compound; space group; case; theory; remark; result
TiGe2O6; C2; (001) surface, 11.6 Å film; revPBE; -; computed band gap 3.48 eV
MoSiC2; P3m1; (11-20) surface, 7.7 Å film; DFT-LDA; -; computed band gap 0.00 eV
W2MoS3Se3; Cm; sheet, 1 ML; PBE0@PBE; doubtful; ionization potential 6.12 eV
β-trisilicon tetranitride; P63/m; neutral Si vacancy defect (Vac_Si), 28-atom simulation cell; DFT (PBE); doubtful: the moment doesn't fit the electron count, so bands are partly filled on this k-mesh; "net spin moment of the cell 3.881 μB; largest spin moment on one atom 0.649 μB"
WMo2S2Se4; -; neutral antisite W on the Se sublattice (W_Se) (next to 1 Mo and 2 W) in a sheet, 27-atom simulation cell; DFT (PBE); -; "computed widest gap near the Fermi level 0.671 eV; computed gap between filled and empty levels 0.000 eV"
Pt2GeSi; Pmn21; (100) surface, 5.4 Å film; PBEsol+SOC; -; computed band gap 0.00 eV
NbRuAl2(100); I-4m2; 7.9 Å slab; DFT (PBEsol); -; "mean distance to the nearest neighbour 2.582 Å; distance between the film's outermost nuclei 6.149 Å; shortest distance between two atoms 2.516 Å"
gold (Au); -; (111) film, thickness ≈ 12 Å, Ag substituted for the outermost Au; PW91; -; work function 4.60 eV